Relaxed structures from a DFT study of these cases:
- bis(ethylcyclopentadienyl)ruthenium adsorbed on a full inhibitor layer of bis(dimethylamino)dimethylsilane (bound by SiMe2(NMe2)2 + H* → SiC4H12N* + C2H7N; 2.0 per nm²) on amorphous MoO3 with 4.1 OH per nm² (a model of molybdenum's native oxide)
- the reaction Ru(EtCp)2 → C14H17Ru* + H* (by C-H scission; Ru(EtCp)2 = bis(ethylcyclopentadienyl)ruthenium) at a full inhibitor layer of bis(dimethylamino)dimethylsilane (bound by SiMe2(NMe2)2 + H* → SiC4H12N* + C2H7N; 2.0 per nm²) on amorphous MoO3 with 4.1 OH per nm² (a model of molybdenum's native oxide)
- the reaction O-[C4H12NSi]* + Ru(EtCp)2 → O-Ru(EtCp)* + [C4H12NSi]EtCp (Ru(EtCp)2 = bis(ethylcyclopentadienyl)ruthenium) at a full inhibitor layer of bis(dimethylamino)dimethylsilane (bound by SiMe2(NMe2)2 + H* → SiC4H12N* + C2H7N; 2.0 per nm²) on amorphous MoO3 with 4.1 OH per nm² (a model of molybdenum's native oxide)
- the reaction O-H* + Ru(EtCp)2 → O-Ru(EtCp)* + EtCpH (Ru(EtCp)2 = bis(ethylcyclopentadienyl)ruthenium) at a full inhibitor layer of bis(dimethylamino)dimethylsilane (bound by SiMe2(NMe2)2 + H* → SiC4H12N* + C2H7N; 2.0 per nm²) on amorphous MoO3 with 4.1 OH per nm² (a model of molybdenum's native oxide)
- bis(ethylcyclopentadienyl)ruthenium adsorbed on a full inhibitor layer of bis(dimethylamino)dimethylsilane (bound by SiMe2(NMe2)2 + H* → SiC4H12N* + C2H7N; 2.0 per nm²), less one molecule per cell, on amorphous MoO3 with 4.1 OH per nm² (a model of molybdenum's native oxide)
- the reaction Ru(EtCp)2 → C14H17Ru* + H* (by C-H scission; Ru(EtCp)2 = bis(ethylcyclopentadienyl)ruthenium) at a full inhibitor layer of bis(dimethylamino)dimethylsilane (bound by SiMe2(NMe2)2 + H* → SiC4H12N* + C2H7N; 2.0 per nm²), less one molecule per cell, on amorphous MoO3 with 4.1 OH per nm² (a model of molybdenum's native oxide)
- the reaction O-H* + Ru(EtCp)2 → O-Ru(EtCp)* + EtCpH (Ru(EtCp)2 = bis(ethylcyclopentadienyl)ruthenium) at a full inhibitor layer of bis(dimethylamino)dimethylsilane (bound by SiMe2(NMe2)2 + H* → SiC4H12N* + C2H7N; 2.0 per nm²), less one molecule per cell, on amorphous MoO3 with 4.1 OH per nm² (a model of molybdenum's native oxide)
- the reaction O-[C4H12NSi]* + Ru(EtCp)2 → O-Ru(EtCp)* + [C4H12NSi]EtCp (Ru(EtCp)2 = bis(ethylcyclopentadienyl)ruthenium) at a full inhibitor layer of bis(dimethylamino)dimethylsilane (bound by SiMe2(NMe2)2 + H* → SiC4H12N* + C2H7N; 2.0 per nm²), less one molecule per cell, on amorphous MoO3 with 4.1 OH per nm² (a model of molybdenum's native oxide)

They can include metastable forms and reference structures, such as a clean host or a free molecule. Learned potentials proposed many of the starting structures, and made any amorphous part.

A slab (C26H57Mo24N3O75RuSi3), relaxed in r2SCAN+rVV10 with the first 43 atoms held:
189
Lattice="13 0 0 -6.5 11.2583 0 0 0 32.5" pbc="T T F"
O -2.151 4.494 6
O -0.95 9.185 7.229
O 8.567 1.091 7.396
Mo -2.117 4.834 7.626
O -1.539 6.527 7.747
O 6.435 5.624 7.984
O 9.152 5.327 8.115
O -0.499 4.087 8.322
O 10.257 3.019 8.43
O 5.813 8.746 8.506
O 2.169 2.164 8.592
O 3.189 4.625 8.637
Mo -1.074 8.255 8.609
O 0.763 7.199 8.722
Mo 8.963 1.84 8.828
O 2.924 8.847 8.979
O 7.749 3.328 9.081
Mo 7.602 5.463 9.164
O -2.623 8.65 9.317
O 4.824 2.537 9.488
Mo 2.947 3.269 9.6
O 0.022 9.267 9.84
O 9.829 0.616 9.915
O -0.38 1.605 9.937
O 7.693 7.056 9.885
Mo 1.635 8.255 9.87
Mo -0.291 3.282 9.985
O -5.095 9.765 10.029
O 7.378 1.193 10.089
Mo 6.277 8.704 10.109
O -2.503 11.09 10.23
Mo 6.331 2.698 10.397
O 1.331 3.843 10.587
O 6.424 4.612 10.554
O -1.199 6.78 10.633
O 5.244 7.024 10.683
O 5.21 9.742 10.908
Mo -3.538 9.984 10.949
O 9.081 5.018 10.977
O -1.529 3.874 11.064
O 2.178 7.141 11.236
O 3.85 4.557 11.278
O 2.118 9.838 11.312
O 3.028 2.056 11.46
Mo 9.026 0.253 11.622
O 9.076 2.445 11.699
Mo 4.902 5.763 11.887
O -2.716 8.583 11.96
O 5.984 2.449 12.061
Mo 9.657 4.038 12.288
Mo -1.516 7.227 12.256
O 7.233 8.285 12.329
O -4.079 10.903 12.357
O 10.321 0.195 12.671
O 0.164 7.704 12.767
O 7.542 0.518 12.854
O -2.156 5.748 12.94
Mo 2.736 1.705 13.142
O 0.855 2.075 13.074
O 6.099 5.098 13.074
O 3.91 6.676 13.081
Mo 1.947 7.034 13.206
O 11.064 3.106 13.526
O 4.585 0.74 13.602
O 8.558 4.383 13.594
O 1.491 5.532 13.812
O 3.351 3.077 13.896
Mo 6.292 1.184 13.987
Mo 7.173 8.387 14.062
Mo -0.551 2.287 14.29
O -1.852 8.059 14.362
O 2.17 8.136 14.507
O 5.793 9.363 14.555
O 6.566 2.868 14.665
O 7.06 6.75 14.749
O -4.347 9.047 14.789
O 11.942 0.737 14.942
O 2.187 0.758 14.922
Mo 6.74 4.761 14.897
H -2.238 10.774 14.911
H 2.858 9.406 15.026
O 6.592 0.255 15.355
O 3.335 10.223 15.376
O -0.023 3.225 15.587
O 5.302 4.986 15.718
O -2.443 10.404 15.793
Mo -2.552 8.328 15.911
O 7.973 4.786 16.222
Mo 4.936 10.353 16.223
O -3.416 6.842 16.271
H 0.933 5.494 16.43
Mo -4.32 11.05 16.432
H 2.799 7.046 16.628
O -6.052 10.676 16.631
O -1.14 8.231 17.016
O 5.017 8.922 17.105
H 4.056 3.29 17.212
O -3.761 9.305 17.361
O 10.976 0.31 17.494
C 0.729 5.656 17.494
H 1.21 10.162 17.513
O 2.517 0.891 17.661
H -0.338 5.49 17.66
C 2.509 7.298 17.654
H 5.705 1.605 17.802
Mo 8.743 5.633 17.848
H 2.715 8.355 17.812
N 1.117 6.997 17.903
H -4.364 8.712 17.859
H 1.278 4.89 18.056
C 4.021 3.668 18.242
H 3.927 4.75 18.186
H 0.408 1.843 18.302
H -0.912 3.004 18.287
O -2.688 5.19 18.317
H 3.164 6.737 18.332
Si -0.041 8.168 18.311
C 0.71 9.855 18.433
O 8.294 7.134 18.548
H -0.081 10.578 18.64
H 3.119 3.263 18.714
H 5.391 6.532 18.843
C 5.542 1.885 18.853
C -0.465 2.186 18.859
O 7.708 4.486 18.858
N 5.214 3.293 18.977
Si 11.268 0.863 19.075
H 4.734 1.251 19.24
H 9.383 2.425 19.171
H 6.647 9.355 19.291
H 1.427 9.892 19.257
H 8.816 0.774 19.409
H 6.456 1.652 19.402
H -5.68 10.992 19.443
C 9.615 1.474 19.657
Si 6.276 4.382 19.739
H -1.576 6.791 19.675
H -0.123 2.581 19.818
C 5.566 6.092 19.828
C -1.114 7.775 19.768
H -1.914 8.517 19.849
C 6.65 10.266 19.904
H 2.472 5.521 19.994
N 5.311 10.82 20.044
H 2.239 1.61 20.07
H -0.098 4.79 20.149
H 4.279 8.962 20.061
H 6.27 6.747 20.347
H 4.624 6.102 20.381
H 9.613 1.644 20.735
H -0.527 7.79 20.689
C 4.393 9.876 20.66
H 3.41 10.326 20.796
C 1.895 5.457 20.902
H 7.061 10.012 20.888
C 0.528 5.058 20.986
C 2.26 1.76 21.14
H -2.225 4.184 21.065
H 7.185 2.747 21.387
C 6.848 3.785 21.406
H 4.346 2.464 21.493
H 4.765 9.58 21.649
H 7.687 4.397 21.747
H 0.193 1.181 21.781
C 3.38 2.208 21.899
C 1.178 1.543 22.045
H -1.518 2.884 22.028
Ru 1.756 3.65 22.124
C -2.053 3.835 22.086
H 6.046 3.87 22.143
C 2.352 5.747 22.222
C 0.124 5.1 22.358
H 9.972 3.657 22.543
H 3.343 6.076 22.499
C -1.249 4.845 22.896
H -1.793 5.798 22.926
C 1.26 5.528 23.118
C 2.988 2.267 23.272
C 1.618 1.854 23.371
H -1.163 4.51 23.934
H 3.617 2.573 24.094
H 1.279 5.672 24.188
H -0.252 1.808 24.358
C 0.804 1.673 24.613
H 0.904 0.631 24.945
H 1.087 3.644 25.452
C 1.183 2.602 25.758
H 2.215 2.441 26.075
H 0.542 2.434 26.625

A slab (C26H57Mo24N3O75RuSi3), relaxed in r2SCAN+rVV10 with the first 43 atoms held:
189
Lattice="13 0 0 -6.5 11.2583 0 0 0 32.5" pbc="T T F"
O -2.151 4.494 6
O -0.95 9.185 7.229
O 8.567 1.091 7.396
Mo -2.117 4.834 7.626
O -1.539 6.527 7.747
O 6.435 5.624 7.984
O 9.152 5.327 8.115
O -0.499 4.087 8.322
O 10.257 3.019 8.43
O 5.813 8.746 8.506
O 2.169 2.164 8.592
O 3.189 4.625 8.637
Mo -1.074 8.255 8.609
O 0.763 7.199 8.722
Mo 8.963 1.84 8.828
O 2.924 8.847 8.979
O 7.749 3.328 9.081
Mo 7.602 5.463 9.164
O -2.623 8.65 9.317
O 4.824 2.537 9.488
Mo 2.947 3.269 9.6
O 0.022 9.267 9.84
O 9.829 0.616 9.915
O -0.38 1.605 9.937
O 7.693 7.056 9.885
Mo 1.635 8.255 9.87
Mo -0.291 3.282 9.985
O -5.095 9.765 10.029
O 7.378 1.193 10.089
Mo 6.277 8.704 10.109
O -2.503 11.09 10.23
Mo 6.331 2.698 10.397
O 1.331 3.843 10.587
O 6.424 4.612 10.554
O -1.199 6.78 10.633
O 5.244 7.024 10.683
O 5.21 9.742 10.908
Mo -3.538 9.984 10.949
O 9.081 5.018 10.977
O -1.529 3.874 11.064
O 2.178 7.141 11.236
O 3.85 4.557 11.278
O 2.118 9.838 11.312
O 3.027 2.057 11.466
Mo 9.023 0.254 11.622
O 9.073 2.446 11.688
Mo 4.903 5.762 11.886
O -2.713 8.584 11.961
O 5.982 2.449 12.061
Mo 9.659 4.034 12.284
Mo -1.515 7.225 12.258
O 7.24 8.305 12.324
O -4.077 10.9 12.36
O 10.318 0.198 12.67
O 0.163 7.699 12.771
O 7.538 0.524 12.854
O -2.155 5.745 12.941
Mo 2.726 1.696 13.145
O 0.843 2.042 13.066
O 6.112 5.102 13.062
O 3.914 6.675 13.083
Mo 1.948 7.021 13.201
O 11.056 3.084 13.517
O 4.581 0.739 13.608
O 8.562 4.375 13.592
O 1.493 5.506 13.774
O 3.329 3.069 13.906
Mo 6.287 1.188 13.989
Mo 7.187 8.393 14.059
Mo -0.563 2.26 14.284
O -1.851 8.06 14.371
O 2.159 8.102 14.524
O 5.79 9.338 14.569
O 6.539 2.877 14.672
O 7.107 6.747 14.723
O -4.34 9.058 14.795
O 2.174 0.751 14.936
Mo 6.744 4.768 14.888
H -2.24 10.78 14.932
O 11.929 0.723 14.963
H 2.856 9.388 15.044
O 6.596 0.261 15.355
O 3.335 10.203 15.387
O -0.023 3.216 15.563
O 5.298 5.05 15.676
O -2.444 10.409 15.813
Mo -2.542 8.329 15.926
H 0.554 5.859 16.033
O 7.961 4.788 16.229
Mo 4.934 10.315 16.247
O -3.398 6.843 16.292
Mo -4.334 11.028 16.437
H 2.788 7.127 16.59
O -6.064 10.632 16.635
H 4.288 3.115 16.871
O -1.123 8.259 17.031
C 0.571 5.717 17.12
O 4.995 8.875 17.112
H 1.212 4.85 17.309
O -3.765 9.287 17.368
O 10.99 0.269 17.527
H -0.439 5.468 17.451
C 2.495 7.106 17.647
H 1.33 10.064 17.566
O 2.479 0.854 17.684
H 5.814 1.404 17.678
H 4.003 4.558 17.845
N 1.073 6.894 17.816
H -4.377 8.685 17.847
C 4.134 3.48 17.896
Mo 8.701 5.633 17.865
H -0.947 3.074 18.117
H 3.051 6.302 18.137
H 2.81 8.044 18.102
H 0.404 1.951 18.217
H 3.208 3.03 18.264
Si -0.012 8.109 18.299
O -2.727 5.227 18.358
O 8.209 7.142 18.522
C 0.834 9.746 18.486
C 5.59 1.729 18.704
C -0.485 2.305 18.741
N 5.256 3.139 18.746
H 5.3 6.391 18.73
H 0.093 10.504 18.75
O 7.684 4.471 18.867
Si 11.29 0.961 19.048
H 9.293 2.373 18.95
H 4.759 1.112 19.069
H 6.469 1.523 19.316
H 1.421 4.603 19.306
H 1.575 9.708 19.288
H 8.868 0.772 19.548
H 6.891 9.652 19.511
H 0.91 0.09 19.599
C 9.624 1.559 19.6
Si 6.193 4.251 19.632
H -0.171 2.774 19.678
C 5.409 5.926 19.714
H -1.401 6.658 19.725
C -1.054 7.691 19.773
H -1.927 8.346 19.827
C 6.782 10.593 20.071
N 5.396 11.031 20.122
H 4.425 5.881 20.186
H 4.52 9.094 20.201
C 1.852 4.638 20.292
H 6.047 6.587 20.307
H 9.66 1.945 20.621
H 2.389 2.502 20.695
H -0.475 7.808 20.693
H -1.906 4.424 20.751
H 1.724 6.807 20.791
C 4.534 10.045 20.752
H 3.512 10.418 20.826
C 2.357 3.528 21.034
C 2.006 5.809 21.091
H -5.839 10.421 21.086
H 7.15 2.614 21.238
C 6.658 3.586 21.302
C -1.464 4.285 21.728
H -1.05 2.082 21.798
H 7.349 4.269 21.804
H 4.885 9.832 21.77
H 5.767 3.479 21.924
Ru 0.682 4.412 22.116
C -1.013 3.047 22.283
C 2.816 4.019 22.295
C 2.602 5.437 22.339
H -1.453 6.356 22.576
H 2.294 8.233 22.618
C -1.219 5.309 22.694
H 3.257 3.43 23.087
H 1.448 1.344 23.183
H -0.107 0.519 23.267
H 4.08 6.625 23.284
C 3.025 6.359 23.438
C 2.195 7.633 23.526
C -0.481 3.296 23.589
H 1.137 7.392 23.653
C -0.617 4.701 23.838
C 0.643 1.048 23.859
H 2.984 5.819 24.389
H 2.514 8.252 24.365
C 0.045 2.271 24.544
H 1.043 0.345 24.592
H -0.315 5.207 24.744
H -0.772 1.952 25.204
H 0.791 2.742 25.19

A slab (C26H57Mo24N3O75RuSi3), relaxed in r2SCAN+rVV10 with the first 43 atoms held:
189
Lattice="13 0 0 -6.5 11.2583 0 0 0 32.5" pbc="T T F"
O -2.151 4.494 6
O -0.95 9.185 7.229
O 8.567 1.091 7.396
Mo -2.117 4.834 7.626
O -1.539 6.527 7.747
O 6.435 5.624 7.984
O 9.152 5.327 8.115
O -0.499 4.087 8.322
O 10.257 3.019 8.43
O 5.813 8.746 8.506
O 2.169 2.164 8.592
O 3.189 4.625 8.637
Mo -1.074 8.255 8.609
O 0.763 7.199 8.722
Mo 8.963 1.84 8.828
O 2.924 8.847 8.979
O 7.749 3.328 9.081
Mo 7.602 5.463 9.164
O -2.623 8.65 9.317
O 4.824 2.537 9.488
Mo 2.947 3.269 9.6
O 0.022 9.267 9.84
O 9.829 0.616 9.915
O -0.38 1.605 9.937
O 7.693 7.056 9.885
Mo 1.635 8.255 9.87
Mo -0.291 3.282 9.985
O -5.095 9.765 10.029
O 7.378 1.193 10.089
Mo 6.277 8.704 10.109
O -2.503 11.09 10.23
Mo 6.331 2.698 10.397
O 1.331 3.843 10.587
O 6.424 4.612 10.554
O -1.199 6.78 10.633
O 5.244 7.024 10.683
O 5.21 9.742 10.908
Mo -3.538 9.984 10.949
O 9.081 5.018 10.977
O -1.529 3.874 11.064
O 2.178 7.141 11.236
O 3.85 4.557 11.278
O 2.118 9.838 11.312
O 3.031 2.057 11.459
Mo 9.026 0.253 11.622
O 9.077 2.445 11.696
Mo 4.902 5.762 11.888
O -2.719 8.581 11.959
O 5.983 2.448 12.06
Mo 9.658 4.037 12.287
Mo -1.516 7.226 12.256
O 7.229 8.285 12.332
O -4.078 10.903 12.356
O 10.321 0.194 12.67
O 0.162 7.704 12.768
O 7.541 0.517 12.853
O -2.155 5.747 12.94
Mo 2.739 1.707 13.141
O 0.856 2.076 13.067
O 6.098 5.098 13.078
O 3.91 6.676 13.081
Mo 1.947 7.037 13.206
O 11.065 3.103 13.524
O 4.583 0.742 13.601
O 8.557 4.385 13.589
O 1.492 5.537 13.819
O 3.349 3.082 13.892
Mo 6.292 1.184 13.987
Mo 7.17 8.385 14.066
Mo -0.55 2.28 14.283
O -1.857 8.062 14.36
O 2.171 8.144 14.502
O 5.786 9.351 14.563
O 6.57 2.866 14.664
O 7.067 6.745 14.751
O -4.352 9.051 14.79
O 11.944 0.725 14.926
O 2.183 0.762 14.919
Mo 6.746 4.76 14.898
H -2.241 10.781 14.909
H 2.857 9.412 15.022
O 6.59 0.253 15.354
O 3.332 10.228 15.376
O -0.023 3.209 15.587
O 5.312 4.981 15.726
O -2.446 10.41 15.79
Mo -2.551 8.335 15.912
O 7.986 4.783 16.219
Mo 4.933 10.36 16.223
O -3.413 6.85 16.279
H 0.859 5.421 16.436
Mo -4.323 11.054 16.43
H 2.792 6.854 16.582
O -6.056 10.678 16.627
O -1.133 8.246 17.01
O 5.01 8.937 17.118
H 4.074 3.27 17.222
O -3.763 9.311 17.359
H 1.268 10.123 17.405
O 10.976 0.331 17.482
C 0.684 5.62 17.499
C 2.51 7.219 17.577
H 2.73 8.283 17.616
O 2.513 0.894 17.66
H -0.382 5.487 17.694
H -4.374 8.717 17.849
H 5.7 1.581 17.857
Mo 8.718 5.65 17.85
N 1.114 6.963 17.854
H 1.228 4.858 18.071
C 4.018 3.652 18.25
H 3.926 4.734 18.188
H 0.416 1.846 18.314
H -0.901 3.01 18.278
H 3.161 6.726 18.309
Si 0 8.171 18.274
O -2.717 5.236 18.358
C 0.807 9.835 18.352
O 8.233 7.155 18.52
H 0.054 10.587 18.598
H 3.106 3.249 18.705
C 5.52 1.869 18.903
C -0.463 2.194 18.86
O 7.679 4.501 18.854
H 5.369 6.529 18.859
N 5.195 3.279 19.012
Si 11.264 0.875 19.066
H 9.38 2.437 19.149
H 1.57 9.848 19.135
H 4.703 1.242 19.281
H 6.642 9.363 19.285
H 8.813 0.789 19.414
H -5.685 10.999 19.448
H 6.423 1.637 19.471
C 9.614 1.493 19.647
H -1.551 6.86 19.683
H -0.132 2.594 19.82
Si 6.26 4.381 19.752
C 5.535 6.085 19.844
C -1.052 7.827 19.759
H -1.822 8.598 19.851
C 6.64 10.272 19.901
H 2.423 5.512 19.975
H 4.258 8.974 20.03
N 5.301 10.827 20.033
H 2.262 1.619 20.098
H -0.148 4.791 20.169
H 4.588 6.084 20.386
H 6.228 6.744 20.374
C 4.378 9.881 20.639
H 9.618 1.677 20.723
H -0.446 7.826 20.669
H 3.396 10.335 20.78
C 1.856 5.458 20.89
H 7.043 10.014 20.887
C 0.489 5.065 20.995
H -2.273 4.219 21.11
C 2.254 1.771 21.167
H 7.21 2.761 21.392
C 6.858 3.794 21.413
H 4.331 2.473 21.577
H 4.748 9.573 21.624
H 7.692 4.418 21.743
H 0.169 1.197 21.753
C 1.147 1.558 22.043
C 3.353 2.22 21.956
H -1.543 2.915 22.048
Ru 1.725 3.665 22.133
C -2.08 3.863 22.125
H 6.064 3.869 22.16
C 2.329 5.761 22.202
C 0.101 5.122 22.371
H 3.324 6.09 22.464
H 9.955 3.676 22.599
C -1.265 4.87 22.927
H -1.807 5.823 22.968
C 1.247 5.554 23.112
C 2.923 2.283 23.318
C 1.55 1.873 23.379
H -1.166 4.531 23.963
H 3.529 2.592 24.156
H 1.281 5.708 24.181
H -0.347 1.848 24.312
C 0.699 1.701 24.598
H 0.777 0.659 24.933
H 0.992 3.67 25.441
C 1.057 2.626 25.753
H 2.075 2.447 26.105
H 0.384 2.473 26.598

A slab (C12H39Mo24N3O75Si3), relaxed in r2SCAN+rVV10 with the first 43 atoms held:
156
Lattice="13 0 0 -6.5 11.2583 0 0 0 30" pbc="T T F"
O -2.151 4.494 6
O -0.95 9.185 7.229
O 8.567 1.091 7.396
Mo -2.117 4.834 7.626
O -1.539 6.527 7.747
O 6.435 5.624 7.984
O 9.152 5.327 8.115
O -0.499 4.087 8.322
O 10.257 3.019 8.43
O 5.813 8.746 8.506
O 2.169 2.164 8.592
O 3.189 4.625 8.637
Mo -1.074 8.255 8.609
O 0.763 7.199 8.722
Mo 8.963 1.84 8.828
O 2.924 8.847 8.979
O 7.749 3.328 9.081
Mo 7.602 5.463 9.164
O -2.623 8.65 9.317
O 4.824 2.537 9.488
Mo 2.947 3.269 9.6
O 0.022 9.267 9.84
O 9.829 0.616 9.915
O -0.38 1.605 9.937
O 7.693 7.056 9.885
Mo 1.635 8.255 9.87
Mo -0.291 3.282 9.985
O -5.095 9.765 10.029
O 7.378 1.193 10.089
Mo 6.277 8.704 10.109
O -2.503 11.09 10.23
Mo 6.331 2.698 10.397
O 1.331 3.843 10.587
O 6.424 4.612 10.554
O -1.199 6.78 10.633
O 5.244 7.024 10.683
O 5.21 9.742 10.908
Mo -3.538 9.984 10.949
O 9.081 5.018 10.977
O -1.529 3.874 11.064
O 2.178 7.141 11.236
O 3.85 4.557 11.278
O 2.118 9.838 11.312
O 3.033 2.057 11.46
Mo 9.032 0.252 11.621
O 9.077 2.442 11.701
Mo 4.902 5.763 11.887
O -2.722 8.581 11.959
O 5.981 2.445 12.059
Mo 9.655 4.038 12.29
Mo -1.517 7.226 12.256
O 7.188 8.291 12.361
O -4.082 10.905 12.355
O 10.321 0.189 12.677
O 7.538 0.51 12.838
O 0.158 7.71 12.773
O -2.153 5.744 12.937
Mo 2.74 1.702 13.141
O 0.868 2.098 13.077
O 6.1 5.093 13.072
O 3.918 6.686 13.079
Mo 1.961 7.084 13.212
O 11.068 3.111 13.525
O 4.583 0.723 13.597
O 8.557 4.382 13.593
O 3.375 3.063 13.9
O 1.519 5.611 13.894
Mo 6.291 1.167 13.975
Mo 7.133 8.382 14.095
Mo -0.538 2.313 14.295
O -1.884 8.038 14.367
O 2.204 8.248 14.452
O 5.754 9.347 14.617
O 6.572 2.849 14.655
O 7.031 6.739 14.77
O -4.38 9.045 14.809
O 2.183 0.752 14.923
O 11.975 0.757 14.939
Mo 6.718 4.743 14.897
H -2.239 10.756 14.915
H 2.871 9.524 15.007
O 6.598 0.223 15.33
O 3.335 10.325 15.401
O -0.019 3.259 15.591
O 5.272 4.95 15.701
O -2.449 10.389 15.797
Mo -2.579 8.312 15.917
O 7.944 4.771 16.231
O -3.465 6.839 16.28
Mo 4.933 10.407 16.266
Mo -4.325 11.042 16.431
O -6.057 10.66 16.648
H 2.411 6.447 16.696
H 5.276 2.034 16.857
O -1.16 8.2 17.014
H 3.541 3.633 17.098
H 2.467 8.136 17.211
O 4.929 9 17.186
H 1.183 10.066 17.228
O -3.771 9.299 17.373
O 11.034 0.421 17.504
H 0.753 4.963 17.596
C 2.316 7.116 17.559
O 2.518 0.877 17.661
H -4.407 8.713 17.841
C 5.558 2.129 17.912
Mo 8.647 5.675 17.856
H 6.64 1.99 17.979
C 3.777 3.753 18.162
N 1.022 6.968 18.2
C 0.764 9.879 18.217
H 3.129 6.884 18.258
Si -0.088 8.24 18.336
H 5.059 1.309 18.448
H -0.765 3.022 18.364
N 5.17 3.432 18.409
H 3.576 4.786 18.43
O -2.785 5.348 18.408
H 0.054 10.683 18.424
C 0.678 5.587 18.495
O 8.085 7.174 18.474
H 0.541 1.859 18.559
H 3.096 3.102 18.725
O 7.645 4.489 18.863
H -0.343 5.512 18.867
C -0.392 2.215 18.999
H 1.571 9.931 18.952
Si 11.311 0.903 19.112
H 5.278 6.512 19.072
H 9.447 2.487 19.168
H 1.351 5.168 19.254
H 8.851 0.854 19.447
H 6.716 9.382 19.368
Si 6.14 4.244 19.557
H -5.65 11.028 19.571
C 9.665 1.544 19.676
H -1.741 7.132 19.805
C -1.203 8.081 19.806
H -1.947 8.882 19.786
H -0.173 2.63 19.986
C 5.425 5.906 19.968
H 4.306 8.947 19.979
C 6.662 10.29 19.984
N 5.308 10.818 20.039
H 4.468 5.822 20.489
H 6.114 6.451 20.618
C 4.368 9.858 20.59
H -0.639 8.16 20.738
H 3.37 10.292 20.662
H 9.664 1.739 20.75
H 6.909 2.243 20.773
H 7.008 10.03 20.992
C 6.505 3.216 21.062
H 5.595 3.042 21.642
H 4.677 9.563 21.6
H 7.238 3.699 21.713

A slab (C12H39Mo24N3O75Si3), relaxed in r2SCAN+rVV10 with the first 43 atoms held:
156
Lattice="13 0 0 -6.5 11.2583 0 0 0 30" pbc="T T F"
O -2.151 4.494 6
O -0.95 9.185 7.229
O 8.567 1.091 7.396
Mo -2.117 4.834 7.626
O -1.539 6.527 7.747
O 6.435 5.624 7.984
O 9.152 5.327 8.115
O -0.499 4.087 8.322
O 10.257 3.019 8.43
O 5.813 8.746 8.506
O 2.169 2.164 8.592
O 3.189 4.625 8.637
Mo -1.074 8.255 8.609
O 0.763 7.199 8.722
Mo 8.963 1.84 8.828
O 2.924 8.847 8.979
O 7.749 3.328 9.081
Mo 7.602 5.463 9.164
O -2.623 8.65 9.317
O 4.824 2.537 9.488
Mo 2.947 3.269 9.6
O 0.022 9.267 9.84
O 9.829 0.616 9.915
O -0.38 1.605 9.937
O 7.693 7.056 9.885
Mo 1.635 8.255 9.87
Mo -0.291 3.282 9.985
O -5.095 9.765 10.029
O 7.378 1.193 10.089
Mo 6.277 8.704 10.109
O -2.503 11.09 10.23
Mo 6.331 2.698 10.397
O 1.331 3.843 10.587
O 6.424 4.612 10.554
O -1.199 6.78 10.633
O 5.244 7.024 10.683
O 5.21 9.742 10.908
Mo -3.538 9.984 10.949
O 9.081 5.018 10.977
O -1.529 3.874 11.064
O 2.178 7.141 11.236
O 3.85 4.557 11.278
O 2.118 9.838 11.312
O 3.015 2.057 11.475
Mo 9.025 0.256 11.624
O 9.062 2.449 11.697
Mo 4.894 5.77 11.888
O -2.71 8.585 11.962
O 5.977 2.448 12.06
Mo 9.653 4.038 12.291
Mo -1.514 7.225 12.258
O 7.27 8.282 12.308
O -4.079 10.894 12.362
O 10.323 0.204 12.671
O 0.16 7.729 12.761
O 7.537 0.517 12.856
O -2.144 5.737 12.936
O 0.832 2.003 13.11
O 6.112 5.11 13.053
O 3.919 6.696 13.081
Mo 2.717 1.684 13.151
Mo 1.964 7.121 13.209
O 11.04 3.07 13.519
O 4.578 0.744 13.606
O 8.557 4.4 13.597
O 3.305 3.059 13.922
O 1.523 5.665 13.925
Mo 6.284 1.202 13.978
Mo 7.189 8.409 14.039
Mo -0.556 2.328 14.332
O -1.861 8.016 14.376
O 2.223 8.317 14.416
O 5.838 9.45 14.474
O 6.557 2.889 14.647
O 7.023 6.776 14.742
O -4.329 9.04 14.786
Mo 6.724 4.784 14.883
H 2.961 9.6 14.941
O 2.197 0.706 14.951
H -2.193 10.733 14.961
O 11.963 0.879 15.189
O 3.446 10.385 15.331
O 6.583 0.291 15.359
O 0.008 3.418 15.49
O 5.266 5.001 15.668
O -2.408 10.358 15.837
Mo -2.553 8.27 15.934
O 7.926 4.793 16.238
O -3.501 6.832 16.259
Mo 5.007 10.245 16.273
Mo -4.307 10.984 16.444
H 2.212 5.76 16.491
H 9.275 2.305 16.624
H 1.297 9.507 16.564
O -6.035 10.507 16.641
H 2.514 7.485 16.743
O 4.921 8.682 16.874
O -1.154 8.049 17.035
H 4.454 2.948 17.078
H 8.372 0.913 17.193
C 2.293 6.549 17.249
O -3.731 9.259 17.384
C 8.933 1.788 17.527
H -1.061 2.955 17.584
C 1.11 9.529 17.638
O 2.458 0.825 17.683
O 4.54 11.238 17.722
H 0.557 4.622 17.784
H -4.408 8.682 17.819
H 0.532 10.434 17.835
H 4.215 4.47 17.933
Mo 8.51 5.776 17.868
H 3.144 6.313 17.898
N 1.072 6.645 18.031
H 8.254 2.457 18.059
C 4.231 3.39 18.059
H 5.745 1.149 18.172
Si 0.137 8.049 18.152
H 2.068 9.597 18.155
H 3.229 3.054 18.344
O 7.85 7.295 18.32
Si 10.407 1.317 18.548
O -2.947 5.581 18.543
C -1.223 2.552 18.586
C 0.659 5.367 18.58
H -0.278 2.11 18.91
O 7.492 4.628 18.88
N 5.218 2.998 19.05
C 5.392 1.562 19.129
H -0.302 5.453 19.085
H -1.47 3.388 19.241
H 1.401 4.994 19.299
H 5.061 6.265 19.255
H 4.441 1.071 19.362
H 8.053 0.187 19.647
Si 6.198 4.142 19.84
C -0.746 8.193 19.775
H -1.346 9.106 19.785
H 6.113 1.303 19.904
H -1.427 7.354 19.931
N 9.972 0.87 20.142
C 5.269 5.714 20.176
C 8.798 0.071 20.433
H 2.534 10.259 20.524
H -0.044 8.231 20.611
H 4.32 5.523 20.682
H 5.868 6.374 20.808
H 11.815 1.426 20.988
H 7.785 2.672 21.026
C 10.956 0.793 21.207
C 7.019 3.391 21.327
H 8.346 0.389 21.381
H 4.817 11.025 21.361
H 7.52 4.173 21.9
H 6.308 2.889 21.986
H 10.516 1.136 22.151
